Q: What does PBEsol ΔSCF on r2SCAN+rVV10 geometries give for an O atom (in C13H17HfO4; bonded to C and O; one of 2 alike) of the adsorbed product of the step O-Hf(MeCp)2(OMe)* + O3 → O-Hf(MeCp)(OMe)(MeCpO3)* (earlier: Hf(MeCp)2Me(OMe) binds at O-H and loses Me as CH4) on OH-terminated α-cristobalite SiO₂(101) bearing 4.9 single Si–OH groups per square nanometer (at a coverage of 0.61/nm²) (remark: not checked against measurements; the product may have lower forms; less sure, as electrons probably drifted into a level that the hole pulls down)?
A: The O 1s core-level shift with respect to O bound to another O in gaseous O₃ is -2.77 eV.

Q: What does HSE06 ΔSCF on r2SCAN+rVV10 geometries give for an O atom (bonded to S, and to Si of the surface) of intact adsorbed SOCl2 on Si(100)-p(2×2) (clean, buckled dimers) (at a coverage of 0.85/nm²) (remark: not checked against measurements; at best metastable, as a reacted form is lower; a bond of the surface opens; less sure, as electrons probably drifted into a level that the hole pulls down)?
A: The O 1s core-level shift with respect to S-bound O in gaseous SOCl₂ is -1.80 eV.

Task: estimate the r2SCAN ΔSCF on HSE06 geometries result for an O atom (bonded to 2 Si at 1.62 to 1.69 Å with an angle of 140°; 3.4 Å from the defect's centre; 1.0 Å into the amorphous SiO2 from the Si/SiO2 interface at the channel's upper face) at a Si dangling bond (backed by three Si) (charge -1; 0.2 Å into the Si from the Si/SiO2 interface at the channel's upper face) in a stack of HfO₂/SiO₂ (IL)/Si(001) (remark: atoms' shifts narrowly missed their lab check; one small model of the interface).
Answer: O 1s core-level shift (CLS) referenced to the mean binding energy within the a-SiO₂ on the channel's upper side in the absence of the defect -1.19 eV

Q: What does HSE06 ΔSCF on r2SCAN geometries give for an O atom (neighbours Ga at 1.86 Å (which has 5 O), Ga at 1.88 Å (4 O), In at 2.31 Å (4 O), In at 2.42 Å (6 O); 3.77 Å from the defect) at an O vacancy (charge 0; the missing O was bonded to 3 In and 1 Zn; nearest metals In at 1.7 Å, Zn at 1.7 Å, In at 2.3 Å, In at 2.6 Å and Ga at 3.6 Å) in amorphous InGaZnO₄ (a-InGaZnO₄) (remark: not checked against measurements; a learned potential made the glass)?
A: The ΔEB(O 1s) with respect to the pristine-film O average is 0.27 eV.

Q: What does PBEsol ΔSCF on r2SCAN+rVV10 geometries give for a surface O atom (bonded to 6 La; 2.1 Å below the surface's top heavy atom; one of 9 alike) of bare (0001)-oriented slab of hexagonal La₂O₃ (remark: its lab check passed, but had no case like this; the substrate's O line converged slowly; a little less sure, as it converged slowly)?
A: The O 1s binding energy shift relative to the substrate peak is -0.25 eV.

Q: What does r2SCAN ΔSCF give for an O atom (bonded to 2 Si at 1.61 to 1.63 Å with an angle of 146°; 5.3 Å into the amorphous SiO2 from the electrode's outer plane) in a stack of a-SiO₂ between two TaN(001) contacts (4.0 extra O/nm²) (remark: atoms' shifts narrowly missed their lab check; one small model of the interface; the shift's zero is unsure by a few tenths of an eV)?
A: The O 1s core-level shift with respect to the mean binding energy in a-SiO₂ 3–5.5 Å from the metal is 0.20 eV.

Task: estimate the PBEsol ΔSCF on HSE06 geometries result for an O atom (bonded to 1 Si at 1.65 Å and 2 Al at 1.84 to 1.94 Å; 0.7 Å into the amorphous SiO2 from the SiO2/Al2O3 interface nearest the channel's upper face) in a stack of Al₂O₃/SiO₂ (IL)/Si(001) (remark: atoms' shifts narrowly missed their lab check; one small model of the interface).
Answer: shift in oxygen 1s binding energy from the average for atoms inside the amorphous SiO₂ layer atop the channel 0.80 eV, oxygen 1s chemical shift excluding final-state screening, referred to the average photoemission line inside the amorphous SiO₂ on the upper surface of the channel 0.99 eV and final-state term of ΔBE(O 1s) vs. avg. BE inside a-SiO₂ on the channel's top side -0.19 eV

Q: What does r2SCAN ΔSCF on HSE06 geometries give for an O atom (bonded to 1 Si at 1.67 Å and 2 Hf at 2.12 to 2.32 Å; 3.0 Å from the defect's centre; 0.5 Å into the monoclinic HfO2 from the interface) at an O vacancy (charge 0; 1.8 Å into the monoclinic HfO2 from the interface) in a stack of monoclinic HfO2(001) on amorphous SiO2 (remark: atoms' shifts narrowly missed their lab check; one small model of the interface)?
A: The O 1s binding energy shift with respect to the average peak position within the monoclinic HfO₂ without the defect is 0.98 eV.

Q: What does HSE06 ΔSCF on r2SCAN geometries give for a hydroxyl's O at interstitial H (charge +1) in Ga-Zn-O in the amorphous phase (Ga:Zn at. ratio 1:2) (remark: a learned potential made the glass; without the cell's charged background, about 0.2 eV higher per unit of positive charge; most sites include a lasting rearrangement of the glass)?
A: The mean O 1s core-level binding-energy shift over 8 sites (relative to the O mean in the defect-free film) is 1.52 eV, the ΔBE(O 1s) relative to the O mean in the defect-free film (min of 8 sites) is 0.56 eV and the XPS binding-energy shift of O 1s from the oxygen average in the defect-free film (highest value among 8 sites) is 2.43 eV.

Q: What does r2SCAN ΔSCF give for Al_Hf-V_O in monoclinic hafnium dioxide (space group P2₁/c) (charge -1, on the O site with 4 Hf at 2.14 to 2.25 Å, atom: O with 1 Al at 1.85 Å and 2 Hf at 2.03 to 2.13 Å, 1.9 Å from the defect) (remark: such values missed their lab check)?
A: The O 1s BE shift referenced to the same crystallographic site in the pristine host is -0.34 eV, the O 1s core-level binding energy shift relative to the average over O sites in the perfect crystal is -0.58 eV, the initial-state term of ΔEB(O 1s) (defective minus perfect crystal, same site) is -0.43 eV and the final-state term of the O 1s CLS (referenced to the equivalent site in the defect-free bulk) is 0.09 eV.

Task: estimate the PBEsol ΔSCF on HSE06 geometries result for an O atom (bonded to 1 H at 1.00 Å and 2 Al at 1.80 to 1.82 Å; bonded to the added H; 2.9 Å into the amorphous Al2O3 from the interface) at interstitial H (charge +1; 2.2 Å into the amorphous Al2O3 from the interface) in a stack of amorphous ZrO2 on amorphous Al2O3 (remark: atoms' shifts narrowly missed their lab check; one small model of the interface; includes a wider rearrangement of the stack; includes this model's interface dipole).
Answer: core-level shift (CLS) of O 1s from its mean binding energy inside the pristine (defect-free) amorphous ZrO₂ 2.53 eV, initial-state contribution to the O 1s core-level shift relative to the mean line position inside defect-free amorphous ZrO₂ 0.98 eV and final-state relaxation component of the oxygen 1s photoemission shift from the average line inside the amorphous ZrO₂ before the defect is introduced 1.55 eV

Q: What does LAK ΔSCF on r2SCAN geometries give for the O atom (of those within 4 Å) whose 1s level changes most at an O vacancy holding one H (charge -1; with two electrons trapped on metals) in amorphous In-Ga oxide (In:Ga = 1:5) (remark: not checked against measurements; a learned potential made the glass; without the cell's charged background, about 0.2 eV higher per unit of positive charge; some sites include a lasting rearrangement of the glass; most sites are probably less stable than at charge +1)?
A: The mean O 1s core-level binding-energy shift over 6 sites (relative to the O mean in the defect-free film) is -0.46 eV, the ΔBE(O 1s) relative to the O mean in the defect-free film (min of 6 sites) is -0.94 eV and the XPS binding-energy shift of O 1s from the oxygen average in the defect-free film (highest value among 6 sites) is 0.16 eV.

Task: estimate the r2SCAN ΔSCF result for an O atom (neighbours Ga at 1.80 Å (which has 4 O), Zn at 1.96 Å (4 O), In at 2.16 Å (5 O); 2.72 Å from the defect) at interstitial H (charge -1; as H on metal; nearest metals Zn at 1.6 Å, Zn at 1.9 Å, Zn at 2.6 Å, Zn at 2.8 Å and Zn at 2.9 Å) in a-InGaZnO (In:Ga:Zn = 1:1:4) (remark: not checked against measurements; a learned potential made the glass; usually not the lowest form at this charge; includes a lasting rearrangement of the glass; without the cell's charged background, about 0.2 eV higher per unit of positive charge).
Answer: ΔEB(O 1s) with respect to the pristine-film O average -0.16 eV

Q: What does r2SCAN ΔSCF give for an O atom (neighbours Ga at 1.82 Å (which has 5 O), Ga at 1.84 Å (4 O), Ga at 1.89 Å (4 O); 3.07 Å from the defect) at an O vacancy (charge +2; the missing O was bonded to 3 Ga; nearest metals Ga at 2.2 Å, Ga at 2.4 Å, Ga at 2.7 Å, Ga at 3.4 Å and Ga at 3.5 Å) in amorphous Ga₂O₃ (a-Ga₂O₃) (remark: not checked against measurements; a learned potential made the glass; without the cell's charged background, about 0.2 eV higher per unit of positive charge)?
A: The ΔEB(O 1s) with respect to the pristine-film O average is 0.37 eV.

Task: estimate the PBEsol ΔSCF on r2SCAN geometries result for Al on Sc's site in cubic Sc2O3 (space group Ia-3) (charge 0, on the Sc site with 6 O at 2.12 Å, atom: O with 1 Al at 1.97 Å and 3 Sc at 2.10 to 2.16 Å, 2.0 Å from the defect) (remark: such values missed their lab check).
Answer: O 1s core-electron binding energy shift (ΔCEBE) relative to the pristine lattice -0.01 eV

Q: What does r2SCAN ΔSCF give for O_N-Si_N in β-trisilicon tetranitride (space group P6₃/m) (charge -2, on the N site with 3 Si at 1.73 to 1.74 Å, atom: O with 2 Si at 1.63 to 1.64 Å, part of the defect) (remark: such values missed their lab check)?
A: The O 1s core-level shift with respect to O_N in the +1 charge state is -4.49 eV, the O 1s BE shift due to initial-state effects, relative to the O-on-N defect at q = +1 is -4.46 eV and the O 1s XPS shift due to final-state effects (referenced to oxygen substituting for nitrogen in the +1 charge state) is -0.03 eV.

Task: estimate the r2SCAN ΔSCF result for an O atom (neighbours Ga at 1.83 Å (which has 4 O), Ga at 1.87 Å (4 O), Zn at 1.97 Å (4 O); 2.55 Å from the defect) at an O vacancy holding one H (charge +1; as H on metal; the missing O was bonded to 3 Ga and 1 Zn; nearest metals Ga at 1.8 Å, Ga at 2.2 Å, Ga at 2.3 Å, Zn at 2.3 Å and Ga at 2.9 Å) in a-InGaZnO (In:Ga:Zn = 1:3:2) (remark: not checked against measurements; a learned potential made the glass; without the cell's charged background, about 0.2 eV higher per unit of positive charge).
Answer: ΔEB(O 1s) with respect to the pristine-film O average 0.42 eV

Task: estimate the r2SCAN ΔSCF result for Oᵢ-Oᵢ in cubic yttrium(III) oxide (charge -2, atom: O with 1 O at 1.49 Å and 3 Y at 2.21 to 2.40 Å, part of the defect) (remark: such values missed their lab check).
Answer: O 1s core-electron binding energy shift (ΔCEBE) relative to the pristine lattice 2.14 eV, initial-state O 1s binding-energy shift with respect to the pristine crystal 1.91 eV and core-hole screening component of the oxygen 1s XPS chemical shift vs. the defect-free crystal 0.23 eV

Q: What does PBEsol ΔSCF on HSE06 geometries give for an O atom (bonded to 1 Ga at 1.80 Å, 1 Zn at 1.95 Å and 1 In at 2.14 Å; 3.0 Å from the defect's centre; 1.7 Å into the amorphous In3GaZn2O8 from the interface) at an O vacancy with added F (charge +1; 0.6 Å into the amorphous In3GaZn2O8 from the interface) in a stack of all-amorphous HfO₂-on-In₃GaZn₂O₈ stack (remark: atoms' shifts narrowly missed their lab check; one small model of the interface; includes a wider rearrangement of the stack)?
A: The defect-induced shift in the O 1s binding energy of the same atom is -0.40 eV, the initial-state part of the defect-induced O 1s BE shift (same atom, with vs. without the defect) is -0.48 eV and the final-state relaxation contribution to the O 1s BE shift vs. the same atom with no defect is 0.08 eV.

Q: What does PBEsol ΔSCF on HSE06 geometries give for an O atom (bonded to 2 Si at 1.61 to 1.67 Å with an angle of 134°; 3.0 Å from the defect's centre; 1.4 Å into the amorphous SiO2 from the interface) at a Si dangling bond (backed by two Si and one Ge, a centre of the Pb family) with B in place of the Si (charge -1; spin moment 1 μB; 1.1 Å into the Si0.5Ge0.5 from the interface) in a stack of SiO2 on Si0.5Ge0.5(001) strained to Si (remark: atoms' shifts narrowly missed their lab check; one small model of the interface; the alloy is an ordered stand-in; the mean of any spin-split line)?
A: The defect-induced shift in the O 1s binding energy of the same atom is -0.47 eV.

Q: What does HSE06 ΔSCF give for an O atom (bonded to 1 Al at 1.75 Å and 2 Hf at 2.08 to 2.13 Å; 2.1 Å from the defect's centre; 0.6 Å into the amorphous Al2O3 from the interface) at an O vacancy (charge +2; 1.9 Å into the amorphous Al2O3 from the interface) in a stack of all-amorphous HfO₂-on-Al₂O₃ stack (remark: atoms' shifts narrowly missed their lab check; one small model of the interface; includes a wider rearrangement of the stack)?
A: The defect-induced shift in the O 1s binding energy of the same atom is 0.31 eV.

Q: What does PBEsol ΔSCF on r2SCAN geometries give for V_Ti-Hᵢ in rutile titania (space group P4₂/mnm) (charge -3, atom: O with 2 Ti at 1.80 to 1.81 Å, 2.1 Å from the defect) (remark: such values missed their lab check)?
A: The O 1s core-electron binding energy shift (ΔCEBE) relative to the pristine lattice is -0.35 eV.

Task: estimate the r2SCAN ΔSCF result for an O atom (neighbours In at 2.05 Å (which has 6 O), In at 2.14 Å (5 O), In at 2.17 Å (4 O); 2.58 Å from the defect) at an O vacancy holding two H (charge 0; as two H on metals; the missing O was bonded to 2 In and 2 Zn; nearest metals In at 2.2 Å, In at 2.2 Å, Zn at 2.6 Å, Zn at 3.1 Å and In at 3.7 Å) in a-InGaZnO (In:Ga:Zn = 2:1:2) (remark: not checked against measurements; a learned potential made the glass).
Answer: ΔEB(O 1s) with respect to the pristine-film O average -0.78 eV

Task: estimate the r2SCAN ΔSCF result for an O atom (neighbours Zn at 1.93 Å (which has 4 O), Zn at 2.10 Å (4 O), In at 2.13 Å (5 O), In at 2.42 Å (4 O); 3.05 Å from the defect) at an O vacancy holding one H (charge -1; as H on metal; the missing O was bonded to 2 In and 2 Zn; nearest metals In at 1.6 Å, In at 1.9 Å, In at 2.5 Å, Zn at 2.5 Å and Zn at 2.8 Å) in a-InGaZnO (In:Ga:Zn = 5:1:6) (remark: not checked against measurements; a learned potential made the glass; it may ionize in a larger cell; metals trap two of the electrons, and in HSE06 such forms are almost never as stable as charge +1; includes a lasting rearrangement of the glass; without the cell's charged background, about 0.2 eV higher per unit of positive charge).
Answer: ΔEB(O 1s) with respect to the pristine-film O average -0.50 eV

Task: estimate the r2SCAN ΔSCF on HSE06 geometries result for an O atom (bonded to 3 Hf at 2.06 to 2.10 Å; 4.2 Å into the amorphous HfO2 from the interface) in a stack of HfO₂ on (110) GaAs (remark: atoms' shifts narrowly missed their lab check; one small model of the interface).
Answer: ΔEB(O 1s) referenced to the average line position inside the a-HfO₂ layer 0.39 eV

Task: estimate the LAK ΔSCF on r2SCAN geometries result for an O atom (of a hydroxyl; neighbours In at 2.12 Å (which has 5 O), In at 2.14 Å (5 O); H at 0.981 Å; 0.98 Å from the defect) at interstitial H (charge +1; as a hydroxyl; nearest metals In at 2.6 Å, In at 2.7 Å, In at 2.7 Å, Zn at 2.9 Å and Ga at 3.0 Å) in amorphous In-Ga-Zn oxide (In:Ga:Zn = 3:1:2) (remark: a learned potential made the glass; the structure isn't a minimum in HSE06; without the cell's charged background, about 0.2 eV higher per unit of positive charge).
Answer: ΔEB(O 1s) with respect to the pristine-film O average 1.58 eV

Q: What does LAK ΔSCF on r2SCAN geometries give for an O atom (bonded to 2 Hf at 2.11 to 2.27 Å and 2 Zr at 2.19 to 2.23 Å; 2.6 Å from the defect's centre; 4.1 Å into the orthorhombic Hf0.5Zr0.5O2 from the electrode's outer plane that the polarization points away from) at interstitial H (2.2 Å into the orthorhombic Hf0.5Zr0.5O2 from the electrode's outer plane that the polarization points away from) in a stack of TiN(111)/Hf₀.₅Zr₀.₅O₂ (orthorhombic)/TiN(111) + 5.6 O/nm² (remark: atoms' shifts narrowly missed their lab check; one small model of the interface; the oxide has a head-to-head domain wall; the shift's zero is unsure by a few tenths of an eV)?
A: The core-level O 1s binding-energy shift (relative to the mean line 3 to 5.5 Å from the metal in the orthorhombic Hf0.5Zr0.5O2 without the defect) is -0.24 eV.

Task: estimate the r2SCAN ΔSCF on HSE06 geometries result for an O atom (bonded to 2 Si at 1.67 Å and 1 Na at 2.37 Å; bonded to the added Na; 4.3 Å into the amorphous SiO2 from the interface) at interstitial Na (charge +1; 2.9 Å into the amorphous SiO2 from the interface) in a stack of SiO2 on Si3N4 (remark: atoms' shifts narrowly missed their lab check; one small model of the interface).
Answer: core-level shift (CLS) of O 1s from its mean binding energy inside the pristine (defect-free) amorphous SiO₂ 0.91 eV

Task: estimate the LAK ΔSCF on r2SCAN geometries result for an O atom (neighbours In at 2.14 Å (which has 6 O), In at 2.19 Å (6 O), In at 2.21 Å (6 O), In at 2.35 Å (5 O); 3.03 Å from the defect) at interstitial H (charge -1; as H on metal; nearest metals In at 1.7 Å, In at 2.1 Å, In at 3.1 Å, In at 3.5 Å and Ga at 4.0 Å) in a-InGaZnO (In:Ga:Zn = 3:1:1) (remark: not checked against measurements; a learned potential made the glass; usually not the lowest form at this charge; includes a lasting rearrangement of the glass; without the cell's charged background, about 0.2 eV higher per unit of positive charge).
Answer: ΔEB(O 1s) with respect to the pristine-film O average -0.64 eV

Q: What does HSE06 ΔSCF on r2SCAN geometries give for an O atom (neighbours Zn at 1.94 Å (which has 3 O), Zn at 2.00 Å (4 O), Zn at 2.00 Å (4 O), Zn at 2.09 Å (4 O); 2.35 Å from the defect) at an O vacancy (charge +2; the missing O was bonded to 4 Zn; nearest metals Zn at 2.0 Å, Zn at 2.4 Å, Zn at 2.4 Å, Zn at 2.5 Å and Zn at 3.2 Å) in In-Zn-O in the amorphous phase (In:Zn at. ratio 1:5) (remark: not checked against measurements; a learned potential made the glass; includes a lasting rearrangement of the glass; without the cell's charged background, about 0.2 eV higher per unit of positive charge)?
A: The ΔEB(O 1s) with respect to the pristine-film O average is 0.46 eV.

Task: estimate the HSE06 ΔSCF result for an O atom (bonded to 1 Si at 1.64 Å and 2 Al at 1.75 to 1.94 Å; 1.3 Å into the amorphous Al2SiO5 from the interface at the N face (000-1) of GaN) in a stack of Al₂SiO₅ on (0001) GaN (remark: atoms' shifts narrowly missed their lab check; one small model of the interface).
Answer: ΔEB(O 1s) referenced to the average line position inside the a-Al₂SiO₅ layer 0.13 eV

Q: What does HSE06 ΔSCF on r2SCAN geometries give for an O atom (neighbours Ga at 1.84 Å (which has 4 O), Ga at 1.96 Å (3 O), Zn at 2.08 Å (4 O), Zn at 2.14 Å (5 O); 3.02 Å from the defect) at an O vacancy holding two H (charge 0; as two H on metals; the missing O was bonded to 1 Ga and 3 Zn; nearest metals Zn at 2.0 Å, Zn at 2.1 Å, Ga at 2.6 Å, Zn at 2.8 Å and Zn at 3.3 Å) in amorphous In-Ga-Zn oxide (In:Ga:Zn = 1:3:6) (remark: not checked against measurements; a learned potential made the glass)?
A: The ΔEB(O 1s) with respect to the pristine-film O average is 0.67 eV.